Task: estimate the r²SCAN+rVV10 result for the polar Pca2₁ phase of HfO₂ with 12.5 cat.% Bi and compensating vacancies on 3.12% of O sites (0 GPa, Hf₂₈Bi₄O₆₂ quasirandom supercell, single configuration).
Answer: mean Born effective charge of Bi 4.53 e, mean Born effective charge of Hf 5.23 e and mean Born effective charge of O -2.65 e

Task: estimate the r²SCAN+rVV10 result for the polar Pca2₁ phase of ZrO₂ with 18.8 cat.% Bi and compensating vacancies on 4.69% of O sites (0 GPa, Zr₂₆Bi₆O₆₁ quasirandom supercell, single configuration) (remark: a more distorted form of the stress-free polar phase is lower).
Answer: mean Born effective charge of Bi 4.50 e, mean Born effective charge of Zr 5.42 e and mean Born effective charge of O -2.75 e